r2SCAN run on orthorhombic LaRhIrAl5 (Imm2), 193Ir Mössbauer parameters finished: Ir isomer shift relative to Ir metal = 1.23 mm/s
r2SCAN run on tetragonal Ca2MgRh4As3 (P-4m2) finished: modulus of rigidity (G) = 40.4 GPa, tensile modulus = 109 GPa, Poisson coefficient = 0.35, density ρ = 6.90 g cm⁻³, bulk modulus of elasticity = 121 GPa, universal elastic anisotropy (AU) = 0.50
r²SCAN+rVV10 shifted to the HSE06 gap run on tetragonal Fr3RbTe2 (P-4m2) finished: refractive index in the long-wavelength limit = 1.96, electronic dielectric constant = 3.83, RI at 589 nm = 2.10, optical birefringence (λ → ∞) = 0.001, birefringence Δn at 589 nm = 0.002, E_onset (direct absorption, α = 1/μm) = 2.70 eV
r2SCAN run on LaScPt (P4/nmm) finished: absorptive part of the interband relative permittivity at 0.5 eV = 48, absorptive part of the interband relative permittivity at 0.75 eV = 17, absorptive part of the interband relative permittivity at 1 eV = 15, absorptive part of the interband relative permittivity at 1.25 eV = 18, absorptive part of the interband relative permittivity at 1.5 eV = 19, absorptive part of the interband relative permittivity at 2 eV = 19
r²SCAN+rVV10 run on rhombohedral La8Ir3Te4Se (R-3m) finished: enthalpy of formation = -1.49 eV atom⁻¹
r2SCAN run on tetragonal Sc3Ag2 (P4/mmm) finished: enthalpy of formation = -0.20 eV atom⁻¹
r²SCAN+rVV10 run on orthorhombic KTl2RuCl6 (Pmmn) finished: number of electrons in occupied 3p states per K atom = 6.0, occupied K 3p band center relative to the valence band maximum = -13.26 eV, number of electrons in occupied 6s states per Tl atom = 1.9, occupied Tl 6s band center relative to the valence band maximum = -4.24 eV, number of electrons in occupied 6p states per Tl atom = 0.7, number of electrons in occupied 4d states per Ru atom = 6.5
r2SCAN run on hexagonal YIrIn (P-62m) finished: unscreened free-electron (Drude) plasma energy = 3.24 eV, minimum unscreened ħω_p over polarizations = 2.63 eV, lowest-energy plasmon = 13.63 eV, plasmonic figure of merit −ε′/ε″ at 633 nm = 0.06, solar absorptance αs (opaque) = 42 %, visible light transmission (VLT) through a 10 nm film = 30 %
r2SCAN run on Bi(TeO3)F (Pca21) finished: electric field gradient (EFG) Vzz at fluorine nuclei = 4.96 ×10²¹ V/m², quadrupole asymmetry parameter for fluorine = 0.40
r²SCAN+rVV10 run on tetragonal SrCdIn2Cl6 (P4mm) finished: n-type DOS effective mass = 0.58 m_0, effective DOS Nc (T = 300 K) = 1.1e+19 per cm³, energy separation between the two lowest conduction bands = 1.49 eV, mh* = 1.9 m_0, hole DOS effective mass = 3.5 m_0, effective density of states in the valence band at 300 K = 1.7e+20 per cm³
r2SCAN run on hexagonal MoCrGaC (P-6m2) finished: number of electrons in occupied 4p states per Ga atom = 2.1, occupied Ga 4p band center relative to the Fermi level = -3.63 eV, number of electrons in occupied 2p states per C atom = 3.2, occupied C 2p band center relative to the Fermi level = -5.11 eV
r²SCAN+rVV10 run on monoclinic Ta2PdSe4S2 (C2/m) finished: unscreened free-electron (Drude) plasma energy = 1.62 eV, minimum unscreened ħω_p over polarizations = 0.35 eV, lowest-energy plasmon = 20.53 eV, solar absorptance αs (opaque) = 65 %, visible light transmission (VLT) through a 10 nm film = 40 %, width of the hyperbolic frequency range = 0.20 eV